We ran RPBE-D3(0) on r2SCAN+rVV10 geometries on a single HF molecule on freestanding monolayer h-BN with a pore formed by removing one N atom and its three neighbors and replacing the 6 edge atoms with O (remark: r2SCAN+rVV10 missed its lab check on the few such cases measured; partly strain, at r2SCAN+rVV10's lattice constant) and found that its potential energy at the permeation saddle point relative to infinite gas–sheet separation is 0.395 eV and its energy difference between the permeation transition state and the physisorbed state is 0.79 eV.